With HISS, we obtain for interstitial H near the interface of GeO2 on Ge(111) (6.2 Å into the Ge from interface 1, bonded to 2 Ge at charge +1, bonded to 1 Ge at charge -1) (remark: one site in one model; shallow levels aren't counted) an energetically favored charge state with E_F at the VBM of germanium of 1 e and an equilibrium defect charge for the Fermi level at E_C of Ge of -1 e.